Calculated properties

crystal	case	method	remark	result
hydroxylated (-111) face of monoclinic-phase ZrO2 bearing 4.5 bridging OH groups per square nanometer	C atom (bonded to 3 H and Hf) of intact adsorbed Hf(MeCp)2Me(OMe), 0.75 nm⁻² coverage	PBEsol ΔSCF on r2SCAN+rVV10 geometries	not checked against measurements	core-level C 1s binding-energy shift (relative to C bonded to 3 H and Hf in gaseous Hf(MeCp)2Me(OMe)) -0.57 eV
nitrided SiO2 film on a 4H-SiC(11-20) substrate	C atom (bonded to 1 H at 1.11 Å and 3 Si at 1.94 to 1.98 Å; bonded to the added H; 3.8 Å into the 4H-SiC from the interface) at interstitial H (charge +1; 4.8 Å into the 4H-SiC from the interface) in a stack	r2SCAN ΔSCF on HSE06 geometries	atoms' shifts narrowly missed their lab check; one small model of the interface	C 1s core-level shift (CLS) referenced to the same atom in the defect-free cell 1.68 eV
hydroxylated monoclinic HfO2(001), with 7.6 bridging OH per nm²	C atom (in C12H29N3Ta; bonded to 2 H, N and C; one of 4 alike) of the adsorbed product of the step O-H* + Ta(NtBu)(NEt2)3 → O-Ta(NtBu)(NEt2)2* + HNEt2, coverage 0.95 per nm²	r2SCAN ΔSCF on r2SCAN+rVV10 geometries	not checked against measurements; the product may have lower forms	core-level C 1s binding-energy shift (relative to C bonded to 2 H, N and C in gaseous Ta(NtBu)(NEt2)3, a mean over 6 such atoms) -0.49 eV; initial-state part of the C 1s shift (relative to C bonded to 2 H, N and C in gaseous Ta(NtBu)(NEt2)3, a mean over 6 such atoms) 0.33 eV; final-state (screening) part of the C 1s shift (relative to C bonded to 2 H, N and C in gaseous Ta(NtBu)(NEt2)3, a mean over 6 such atoms) -0.82 eV
low-cristobalite SiO2 (101) facet terminated by single silanols at 4.9/nm²	C atom (in a molecule with no bond to the surface; bonded to 2 H and 2 C; one of 2 alike) of intact adsorbed trimethyl(pyrrolidino)silane, 0.61 nm⁻² coverage	HSE06 ΔSCF on r2SCAN+rVV10 geometries	not checked against measurements	core-level C 1s binding-energy shift (relative to C bonded to 2 H and 2 C in gaseous SiMe3(NC4H8)) -0.02 eV
pristine AlN(10-10)	C atom (in C6H18HfN3; bonded to 3 H and N; C-N 1.48 Å; one of 5 alike) of the adsorbed product of the step Hf(NMe2)4 → Hf(NMe2)3* + NMe2*, 1.08 nm⁻² coverage	HSE06 ΔSCF on r2SCAN+rVV10 geometries	not checked against measurements; the product may have lower forms	C 1s core-level shift (CLS) vs. C bonded to 3 H and N in gas-phase TDMAH, averaged over 8 such atoms -0.09 eV
H/Si0.5Ge0.5(100)-(2×1) with two H per dimer, one on each atom	C atom (in C4H10AlO; bonded to H, O and 2 C) of the adsorbed product of the step Si-H* + AlMe2(OiPr) → Si-AlMe(OiPr)* + CH4, 0.82 nm⁻² coverage	PBEsol ΔSCF on r2SCAN+rVV10 geometries	not checked against measurements; one random arrangement of the alloy; the product may have lower forms	C 1s core-level shift (CLS) referenced to the C atom with H, O and 2 C neighbors in gas-phase Al(CH3)2(OiPr) -1.09 eV
α-Al2O3 (0001) (hydroxylated, bridging OH: 15.3 nm⁻²)	C atom (in C4H10AlO; bonded to H, O and 2 C) of the adsorbed product of the step O-H* + AlMe2(OiPr) → O-AlMe(OiPr)* + CH4, 0.73 nm⁻² coverage	r2SCAN ΔSCF on r2SCAN+rVV10 geometries	not checked against measurements; the product may have lower forms	C 1s core-level shift (CLS) referenced to the C atom with H, O and 2 C neighbors in gas-phase Al(CH3)2(OiPr) -1.72 eV; initial-state part of the C 1s shift (relative to C bonded to H, O and 2 C in gaseous AlMe2(OiPr)) -0.94 eV
fluorinated anatase TiO2(101) bearing F at 5.2 terminal and 5.2 bridging sites per nm²	C atom (bonded to 3 H and O) of intact adsorbed MeOH, 0.86 nm⁻² coverage	PBEsol ΔSCF on r2SCAN+rVV10 geometries	not checked against measurements	C 1s BE shift referenced to C with 3 H and one O as bonded neighbours in methanol vapour 0.30 eV
4H-silicon carbide	C_Si–Al_Si center, 4H polytype, charge -1, on the Si site with 4 C at 1.88 to 1.89 Å, atom: C with 4 C at 1.63 to 1.69 Å, part of the defect	HSE06 ΔSCF on r2SCAN geometries	such values missed their lab check	ΔE_B(C 1s) relative to the perfect-crystal C site average 3.00 eV
Ge(100)-2×1 surface saturated with H–Ge–Ge–OH dimers, all oriented the same way within a row	C atom (in C2H6Ga; bonded to 3 H and Ga; one of 2 alike) of the adsorbed product of the step O-H* + GaMe3 → O-GaMe2* + CH4, 0.78 nm⁻² coverage	HSE06 ΔSCF on r2SCAN+rVV10 geometries	not checked against measurements; the product may have lower forms	C 1s core-level shift relative to C bonded to 3 H and Ga in gas-phase GaMe3 -1.25 eV
bare TiN(100)	C atom (in C9H24N3Zr; bonded to 2 H, N and C; C-N 1.47 Å, C-C 1.52 Å) of the adsorbed product of the step Zr(NEtMe)4 → Zr(NEtMe)3* + NEtMe*, coverage 0.86 per nm²	RPBE ΔSCF on r2SCAN+rVV10 geometries	not checked against measurements; the product may have lower forms; the hole is probably overscreened in this small cell	core-level C 1s binding-energy shift (relative to C bonded to 2 H, N and C in gaseous Zr(NEtMe)4, after adding the adsorbate-free surface's work function) -1.30 eV
Si(100)-2×1 surface saturated with H–Si–Si–OH dimers, all oriented the same way within a row	C atom (in a molecule with no bond to the surface; bonded to 3 H and N; one of 2 alike) of intact adsorbed HNMe2, 0.85 nm⁻² coverage	r2SCAN ΔSCF on r2SCAN+rVV10 geometries	not checked against measurements; the surface is metastable, as it has a lower form	C 1s binding energy shift with respect to C bonded to 3 H and N in gas-phase dimethylamine -0.97 eV; initial-state part of the C 1s shift (relative to C bonded to 3 H and N in gaseous HNMe2) 0.53 eV; final-state (screening) part of the C 1s shift (relative to C bonded to 3 H and N in gaseous HNMe2) -1.50 eV
clean Ir(111)	C atom (bonded to 3 H and C; one of 2 alike) of intact adsorbed iPrOH, 0.98 nm⁻² coverage	RPBE ΔSCF on r2SCAN+rVV10 geometries	not checked against measurements	core-level C 1s binding-energy shift (relative to C bonded to 3 H and C in gaseous iPrOH, a mean over 2 such atoms, after adding the adsorbate-free surface's work function) -0.84 eV
clean Ta(110)	C atom (in C6H18N3Ti; bonded to 3 H and N; C-N 1.44 Å) of the adsorbed product of the step Ti(NMe2)4 → Ti(NMe2)3* + NMe2*, 0.81 nm⁻² coverage	PBEsol ΔSCF on r2SCAN+rVV10 geometries	not checked against measurements; the product may have lower forms; the hole is probably overscreened in this small cell	core-level C 1s binding-energy shift (relative to C bonded to 3 H and N in gaseous Ti(NMe2)4, a mean over 8 such atoms, after adding the adsorbate-free surface's work function) -0.34 eV
hydroxylated β-Ga2O3(010) surface with 5.8 terminal and 5.8 bridging OH groups per nm²	C atom (in C4H10AlO; bonded to 3 H and Al) of the adsorbed product of the step O-H* + AlMe2(OiPr) → O-AlMe(OiPr)* + CH4, 0.73 nm⁻² coverage	r2SCAN ΔSCF on r2SCAN+rVV10 geometries	not checked against measurements; the product may have lower forms	C 1s core-level shift with respect to C bound to 3 H and Al in gaseous dimethylaluminum isopropoxide -1.26 eV; initial-state part of the C 1s shift (relative to C bonded to 3 H and Al in gaseous AlMe2(OiPr)) -0.27 eV; ΔE_FS(C 1s) relative to C bonded to 3 H and Al in gaseous AlMe2(OiPr) -0.99 eV
O(2×2)/Ru(0001) surface with hcp-site O at 1/4 ML coverage	C atom (bonded to H, 2 C and Hf; one of 10 alike) of intact adsorbed HfCp2Me2, 0.99 nm⁻² coverage	RPBE ΔSCF on r2SCAN+rVV10 geometries	not checked against measurements; at best metastable, as a reacted form is lower; the hole is probably overscreened in this small cell	core-level C 1s binding-energy shift (relative to C bonded to H, 2 C and Hf in gaseous HfCp2Me2, after adding the adsorbate-free surface's work function) 0.26 eV
pristine Cu2O(111)	C atom (bonded to O and Mo, and to O and 2 Cu of the surface) of intact adsorbed Mo(CO)6, 0.81 nm⁻² coverage	PBEsol ΔSCF on r2SCAN+rVV10 geometries	not checked against measurements; another termination may be more stable; the surface is metastable, as it has a lower form; partly dissociated, with a bond stretched by over 18%; includes a rearrangement of the slab; a bond of the surface opens; less sure, as electrons probably drifted into a level that the hole pulls down	C 1s XPS binding-energy shift w.r.t. C bonded to O and Mo in gas-phase hexacarbonylmolybdenum(0) -1.04 eV
clean Pd(111)	C atom (in C5MoO5; bonded to O and Mo) of reacted Mo(CO)6 (split into C5MoO5 (on Pd) and CO (on Pd)), 0.95 nm⁻² coverage	RPBE ΔSCF on r2SCAN+rVV10 geometries	not checked against measurements; other products may be lower; a charge-transfer final state, so the main line may lie higher	C 1s core-level shift (work function of the adsorbate-free surface added) with respect to C bound to O and Mo in gaseous molybdenum hexacarbonyl -2.58 eV
(0001) face of hexagonal-phase La2O3 after hydroxylation, with OH at an areal density of 10.0 nm⁻²	C atom (in C9H24N3Zr; bonded to 2 H, N and C; one of 3 alike) of the adsorbed product of the step O-H* + Zr(NEtMe)4 → O-Zr(NEtMe)3* + HNEtMe, 0.83 nm⁻² coverage	r2SCAN ΔSCF on r2SCAN+rVV10 geometries	not checked against measurements; one of several forms of this termination; the surface is metastable, as it has a lower form; the product may have lower forms; a little less sure, as it converged slowly	C 1s CLS relative to the free Zr(NEtMe)4 molecule, C bound to 2 H, N and C -1.35 eV; final-state (screening) part of the C 1s shift (relative to C bonded to 2 H, N and C in gaseous Zr(NEtMe)4) -0.94 eV
uncovered, distorted (100) face of TaN in its cubic phase	C atom (bonded to H and 2 C; one of 4 alike) of intact adsorbed benzotriazole, 0.65 nm⁻² coverage	r2SCAN ΔSCF on r2SCAN+rVV10 geometries	not checked against measurements; the thin slab distorts; the surface is metastable, as it has a lower form; the slab is probably too thin, so it may be 0.4 eV off	core-level C 1s binding-energy shift (relative to C bonded to H and 2 C in gaseous benzotriazole, a mean over 4 such atoms, after adding the adsorbate-free surface's work function) -2.39 eV; initial-state part of the C 1s shift (relative to C bonded to H and 2 C in gaseous benzotriazole, a mean over 4 such atoms, after adding the adsorbate-free surface's work function) -0.27 eV; final-state (screening) part of the C 1s shift (relative to C bonded to H and 2 C in gaseous benzotriazole, a mean over 4 such atoms, after adding the adsorbate-free surface's work function) -2.12 eV
clean Mo(110)	C atom (bonded to 3 H and C; one of 8 alike) of intact adsorbed Hf(NEt2)4, 0.65 nm⁻² coverage	r2SCAN ΔSCF on r2SCAN+rVV10 geometries	not checked against measurements	core-level C 1s binding-energy shift (relative to C bonded to 3 H and C in gaseous Hf(NEt2)4, after adding the adsorbate-free surface's work function) -0.34 eV; initial-state part of the C 1s shift (relative to C bonded to 3 H and C in gaseous Hf(NEt2)4, after adding the adsorbate-free surface's work function) 1.87 eV; final-state (screening) part of the C 1s shift (relative to C bonded to 3 H and C in gaseous Hf(NEt2)4, after adding the adsorbate-free surface's work function) -2.21 eV
gaseous carbon monoxide (CO)	C atom (bonded to O), one molecule in free space	CCSD(T) with a fixed core hole on r2SCAN+rVV10 geometries	-	C 1s CLS relative to C coordinated to 4 H in an isolated CH4 molecule 5.43 eV
amorphous Si3N4 (NH2: 4.3 nm⁻², NH: 4.3 nm⁻²)	C atom (in a molecule with no bond to the surface; bonded to 3 H and C; one of 2 alike) of intact adsorbed iPrOH, 0.86 nm⁻² coverage	HSE06 ΔSCF on r2SCAN+rVV10 geometries	not checked against measurements; one small patch, and a learned potential made the glass; the surface is metastable, as it has a lower form	core-level C 1s binding-energy shift relative to C bonded to 3 H and C in gaseous iPrOH, a mean over 2 such atoms -1.46 eV
clean Rh(111)	C atom (bonded to 2 H, N and C; one of 2 alike) of intact adsorbed HNEt2, 1.01 nm⁻² coverage	r2SCAN ΔSCF on r2SCAN+rVV10 geometries	not checked against measurements	core-level C 1s binding-energy shift (relative to C bonded to 2 H, N and C in gaseous HNEt2, after adding the adsorbate-free surface's work function) -0.54 eV; initial-state part of the C 1s shift (relative to C bonded to 2 H, N and C in gaseous HNEt2, after adding the adsorbate-free surface's work function) 1.85 eV; final-state (screening) part of the C 1s shift (relative to C bonded to 2 H, N and C in gaseous HNEt2, after adding the adsorbate-free surface's work function) -2.39 eV
clean Co(0001)	C atom (bonded to 2 H and C, and to 2 Co of the surface) of intact adsorbed AlEt3, 1.19 nm⁻² coverage	r2SCAN ΔSCF on r2SCAN+rVV10 geometries	not checked against measurements; partly dissociated, with a bond stretched by over 18%; at best metastable, as a reacted form is lower	core-level C 1s binding-energy shift (relative to C bonded to 2 H, C and Al in gaseous AlEt3, after adding the adsorbate-free surface's work function) -0.24 eV; initial-state part of the C 1s shift (relative to C bonded to 2 H, C and Al in gaseous AlEt3, after adding the adsorbate-free surface's work function) 2.79 eV; final-state (screening) part of the C 1s shift (relative to C bonded to 2 H, C and Al in gaseous AlEt3, after adding the adsorbate-free surface's work function) -3.03 eV
unfunctionalized (10-10) face of ZnO in the wurtzite structure	C atom (in C9H21O3Ti; bonded to 3 H and C; C-C 1.52 Å; one of 2 alike) of the adsorbed product of the step Ti(OiPr)4 → Ti(OiPr)3* + OiPr*, 0.75 nm⁻² coverage	r2SCAN ΔSCF on r2SCAN+rVV10 geometries	not checked against measurements; the product may have lower forms	core-level C 1s binding-energy shift (relative to C bonded to 3 H and C in gaseous Ti(OiPr)4) 0.63 eV; initial-state part of the C 1s shift (relative to C bonded to 3 H and C in gaseous Ti(OiPr)4) 1.47 eV; final-state (screening) part of the C 1s shift (relative to C bonded to 3 H and C in gaseous Ti(OiPr)4) -0.84 eV
bare Cu(100)	C atom (bonded to 2 H, C and S) of intact adsorbed EtSH, coverage 0.99 per nm²	PBEsol ΔSCF on r2SCAN+rVV10 geometries	not checked against measurements	core-level C 1s binding-energy shift (relative to C bonded to 2 H, C and S in gaseous EtSH, after adding the adsorbate-free surface's work function) -1.43 eV
bare GaN(10-10)	C atom (in CH3AlCl; bonded to 3 H and Al) of reacted AlMe2Cl (split into CH3AlCl (on Ga and N) and CH3 (on Ga)), coverage 1.01 per nm²	r2SCAN ΔSCF on r2SCAN+rVV10 geometries	not checked against measurements; other products may be lower	C 1s photoelectron binding-energy shift ΔE_b, taking C bonded to 3 H and Al in gaseous AlCl(CH3)2 as zero -1.50 eV; initial-state contribution to the C 1s core-level shift relative to C bonded to 3 H and Al in gaseous AlMe2Cl -0.12 eV; ΔE_FS for C 1s relative to C bonded to 3 H and Al in gaseous AlMe2Cl -1.38 eV
clean W(110)	C atom (in CF; bonded to F, and to 4 W of the surface) of reacted CF3 (split into CF (on W) and 2 × F (on W)), 0.88 nm⁻² coverage	r2SCAN ΔSCF on r2SCAN+rVV10 geometries	not checked against measurements; other products may be lower	XPS chemical shift of C 1s vs. C bonded to 4 H in CH4(g) (adsorbate-free surface work function added) -1.40 eV; C 1s binding-energy shift excluding final-state relaxation, with the pre-adsorption surface work function added (reference: C bonded to 4 H in gas-phase CH4) 3.51 eV; final-state (FS) term of the C 1s CLS (ref. C bound to 4 H in CH4 gas, adsorbate-free surface WF added) -4.91 eV
bare bixbyite In2O3(111)	C atom (bonded to 3 H and C) of intact adsorbed EtSH, coverage 0.56 per nm²	r2SCAN ΔSCF on r2SCAN+rVV10 geometries	not checked against measurements; at best metastable, as a reacted form is lower	C 1s core-electron binding energy shift (ΔCEBE) from C bonded to 3 H and C in an isolated EtSH molecule -0.30 eV; initial-state part of the C 1s shift (relative to C bonded to 3 H and C in gaseous EtSH) 0.83 eV; final-state (screening) part of the C 1s shift (relative to C bonded to 3 H and C in gaseous EtSH) -1.13 eV